First-principles data

[HSE06] Al15 O48 W8 Zr1 (P1) (remark: the magnetic order is undecided): net magnetic moment = 0.01 μB/atom
[r2SCAN+rVV10] Ge1 Pb3 Te4 (P4/mmm): density = 7.72 g/cm³, energy above competing phases = 54 meV/atom, cohesive energy = 3.25 eV/atom